monoclinic Ni₂F₅ (C2/m, monoclinic) by r2SCAN+U → Ni 3d PDOS at E_F (states/eV/Ni atom) 0.22, F 2p PDOS at E_F (states/eV/F atom) 0.12
tetragonal ZrNbAg (P4/nmm, tetragonal) by DFT-r2SCAN → Zr 4d PDOS at E_F (states/eV/Zr atom) 0.98, Nb 4d PDOS at E_F (states/eV/Nb atom) 0.96, Ag 4d PDOS at E_F (states/eV/Ag atom) 0.048
monoclinic Mg₂Ru₃Ga₅ (C2/c, monoclinic) by DFT-r2SCAN → Ru 4d PDOS at E_F (states/eV/Ru atom) 0.66, Ga 4s PDOS at E_F (states/eV/Ga atom) 0.043, Ga 4p PDOS at E_F (states/eV/Ga atom) 0.22
tetragonal FePd₂Pt (P4/mmm, tetragonal) by DFT-r2SCAN → Fe 3d PDOS at E_F (states/eV/Fe atom) 0.79, Pd 4d PDOS at E_F (states/eV/Pd atom) 0.36, Pt 5d PDOS at E_F (states/eV/Pt atom) 0.71
Y2Pt3Sn5 (Ibam) by DFT-r2SCAN → Y 4d PDOS at E_F (states/eV/Y atom) 0.47, Pt 5d PDOS at E_F (states/eV/Pt atom) 0.19, Sn 5s PDOS at E_F (states/eV/Sn atom) 0.058, Sn 5p PDOS at E_F (states/eV/Sn atom) 0.22
hexagonal ZrRhPt (P6₃/mmc, hexagonal) by DFT-r2SCAN → Zr 4d PDOS at E_F (states/eV/Zr atom) 0.64, Rh 4d PDOS at E_F (states/eV/Rh atom) 0.40, Pt 5d PDOS at E_F (states/eV/Pt atom) 0.23
Ta2Ni2Ga (Cmmm) by DFT-r2SCAN → Ta 5d PDOS at E_F (states/eV/Ta atom) 0.74, Ni 3d PDOS at E_F (states/eV/Ni atom) 0.41, Ga 4s PDOS at E_F (states/eV/Ga atom) 0.055, Ga 4p PDOS at E_F (states/eV/Ga atom) 0.21
hexagonal LiAu₃Sn₄ (P6₃mc, hexagonal) by DFT-r2SCAN → Au 5d PDOS at E_F (states/eV/Au atom) 0.071, Sn 5s PDOS at E_F (states/eV/Sn atom) 0.061, Sn 5p PDOS at E_F (states/eV/Sn atom) 0.36
orthorhombic Rh₂IrO₆ (Pnnm, orthorhombic) by DFT-r2SCAN → Rh 4d PDOS at E_F (states/eV/Rh atom) 0.89, Ir 5d PDOS at E_F (states/eV/Ir atom) 0.59, O 2p PDOS at E_F (states/eV/O atom) 0.33
orthorhombic CaPdAg₂ (Cmcm, orthorhombic) by DFT-r2SCAN → Ca 3d PDOS at E_F (states/eV/Ca atom) 0.32, Pd 4d PDOS at E_F (states/eV/Pd atom) 0.16, Ag 4d PDOS at E_F (states/eV/Ag atom) 0.036
cubic Nb₃In (Pm-3n, cubic) by DFT-r2SCAN → Nb 4d PDOS at E_F (states/eV/Nb atom) 1.81, In 5s PDOS at E_F (states/eV/In atom) 0.043, In 5p PDOS at E_F (states/eV/In atom) 0.49
monoclinic WNi₄Pt₃ (C2/m, monoclinic) by DFT-r2SCAN → W 5d PDOS at E_F (states/eV/W atom) 0.75, Ni 3d PDOS at E_F (states/eV/Ni atom) 0.75, Pt 5d PDOS at E_F (states/eV/Pt atom) 0.51
monoclinic Tl₃MnSn₂Te₆ (C2/m, monoclinic) by r2SCAN+rVV10 → Tl 6s PDOS at E_F (states/eV/Tl atom) 0.16, Tl 6p PDOS at E_F (states/eV/Tl atom) 0.18, Mn 3d PDOS at E_F (states/eV/Mn atom) 0.41, Sn 5s PDOS at E_F (states/eV/Sn atom) 0.44, Sn 5p PDOS at E_F (states/eV/Sn atom) 0.066, Te 5s PDOS at E_F (states/eV/Te atom) 0.013
cubic YTaRu₂ (Fm-3m, cubic) by DFT-r2SCAN → Y 4d PDOS at E_F (states/eV/Y atom) 0.059, Ta 5d PDOS at E_F (states/eV/Ta atom) 0.14, Ru 4d PDOS at E_F (states/eV/Ru atom) 0.15
orthorhombic Ta₆NbW (Cmmm, orthorhombic) by DFT-r2SCAN → Ta 5d PDOS at E_F (states/eV/Ta atom) 1.01, Nb 4d PDOS at E_F (states/eV/Nb atom) 1.04, W 5d PDOS at E_F (states/eV/W atom) 0.70
orthorhombic SrYGa₃ (Cmcm, orthorhombic) by DFT-r2SCAN → Sr 4d PDOS at E_F (states/eV/Sr atom) 0.40, Y 4d PDOS at E_F (states/eV/Y atom) 0.75, Ga 4s PDOS at E_F (states/eV/Ga atom) 0.011, Ga 4p PDOS at E_F (states/eV/Ga atom) 0.27
tetragonal Pd₆GaSn (P4/mmm, tetragonal) by DFT-r2SCAN → Pd 4d PDOS at E_F (states/eV/Pd atom) 0.72, Ga 4s PDOS at E_F (states/eV/Ga atom) 0.19, Ga 4p PDOS at E_F (states/eV/Ga atom) 0.19, Sn 5s PDOS at E_F (states/eV/Sn atom) 0.18, Sn 5p PDOS at E_F (states/eV/Sn atom) 0.23
La4CSeS2 (P2/m) by r2SCAN+rVV10 → La 5d PDOS at E_F (states/eV/La atom) 0.49, La 4f PDOS at E_F (states/eV/La atom) 0.076, C 2p PDOS at E_F (states/eV/C atom) 0.10, Se 4p PDOS at E_F (states/eV/Se atom) 0.049, S 3p PDOS at E_F (states/eV/S atom) 0.052
monoclinic Ti₇In₅ (C2/m, monoclinic) by DFT-r2SCAN → Ti 3d PDOS at E_F (states/eV/Ti atom) 0.94, In 5s PDOS at E_F (states/eV/In atom) 0.025, In 5p PDOS at E_F (states/eV/In atom) 0.27
K4TlPu3Se8 (R-3m) by r2SCAN+rVV10 → Tl 6s PDOS at E_F (states/eV/Tl atom) 1.04, Tl 6p PDOS at E_F (states/eV/Tl atom) 0.022, Pu 6d PDOS at E_F (states/eV/Pu atom) 0.19, Pu 5f PDOS at E_F (states/eV/Pu atom) 3.97, Se 4p PDOS at E_F (states/eV/Se atom) 0.24
hexagonal NiNb₃S₆ (P6₃22, hexagonal) by DFT-r2SCAN → Ni 3d PDOS at E_F (states/eV/Ni atom) 0.34, Nb 4d PDOS at E_F (states/eV/Nb atom) 0.81, S 3p PDOS at E_F (states/eV/S atom) 0.12
monoclinic RbTlSb (C2/m, monoclinic) by r2SCAN+rVV10 → Tl 6s PDOS at E_F (states/eV/Tl atom) 0.032, Tl 6p PDOS at E_F (states/eV/Tl atom) 0.14, Sb 5s PDOS at E_F (states/eV/Sb atom) 0.044, Sb 5p PDOS at E_F (states/eV/Sb atom) 0.23
monoclinic La₇Mg₃Rh₂ (Cm, monoclinic) by DFT-r2SCAN → La 5d PDOS at E_F (states/eV/La atom) 1.07, La 4f PDOS at E_F (states/eV/La atom) 0.093, Rh 4d PDOS at E_F (states/eV/Rh atom) 0.19
rhombohedral Ca₃Pd₂Zn₇ (R-3m, rhombohedral) by DFT-r2SCAN → Ca 3d PDOS at E_F (states/eV/Ca atom) 0.58, Pd 4d PDOS at E_F (states/eV/Pd atom) 0.22, Zn 3d PDOS at E_F (states/eV/Zn atom) 0.008